{"compound": "AlGaNi2", "space_group": "Fm-3m", "system": "C in an interstitial position", "method": "r2SCAN meta-GGA", "binding energy Eb of one inserted C atom [eV]": -2.89, "volume occupied by a single inserted C atom [Å3]": 10.4, "Δμ_tot of the cell upon incorporation of a single C atom [μB]": 0.00}
{"compound": "CaPd3", "space_group": "P63/mmc", "system": "interstitial C", "method": "r2SCAN meta-GGA", "binding energy Eb of one inserted C atom [eV]": -0.02, "volume occupied by a single inserted C atom [Å3]": 6.7, "Δμ_tot of the cell upon incorporation of a single C atom [μB]": 0.00}
{"compound": "Er20Ru5RhPt54", "space_group": "I4", "system": "interstitial C", "method": "r2SCAN meta-GGA", "remark": "4f moments left out", "binding energy Eb of one inserted C atom [eV]": 2.42, "volume occupied by a single inserted C atom [Å3]": 3.0, "Δμ_tot of the cell upon incorporation of a single C atom [μB]": 0.00}
{"compound": "Pd6WY", "space_group": "P4/mmm", "system": "C in an interstitial position", "method": "r2SCAN meta-GGA", "binding energy Eb of one inserted C atom [eV]": -1.10, "volume occupied by a single inserted C atom [Å3]": 9.1, "Δμ_tot of the cell upon incorporation of a single C atom [μB]": -3.72}
{"compound": "Tb2MgNi9Cu3B3", "space_group": "R-3m", "system": "interstitial C", "method": "r2SCAN meta-GGA", "remark": "in a cell of 36 atoms", "binding energy Eb of one inserted C atom [eV]": -2.17, "volume occupied by a single inserted C atom [Å3]": 9.3}
{"compound": "Ni6Ge2Si", "space_group": "P-62m", "system": "C in an interstitial position", "method": "r2SCAN meta-GGA", "binding energy Eb of one inserted C atom [eV]": -3.08, "volume occupied by a single inserted C atom [Å3]": 9.5, "Δμ_tot of the cell upon incorporation of a single C atom [μB]": 0.00}
{"compound": "RhPt5", "space_group": "P-3m1", "system": "interstitial C", "method": "r2SCAN meta-GGA", "binding energy Eb of one inserted C atom [eV]": -0.62, "volume occupied by a single inserted C atom [Å3]": 8.5, "Δμ_tot of the cell upon incorporation of a single C atom [μB]": 12.25}
{"compound": "La2Ni3", "space_group": "Cmce", "system": "interstitial C", "method": "r2SCAN meta-GGA", "binding energy Eb of one inserted C atom [eV]": 0.17, "volume occupied by a single inserted C atom [Å3]": 12.4, "Δμ_tot of the cell upon incorporation of a single C atom [μB]": 0.00}